loss of the Cl ligand (Al(acac)Cl* → Al(acac)* + Cl*) over Al/Ru-terminated RuAl(110), acac: acetylacetonate by optB88-vdW//rev-vdW-DF2 (remark: the same calculation in rev-vdW-DF2 missed its lab check; the top lies below the separated reactants or products) => forward activation barrier from the adsorbed reactant 0.40 eV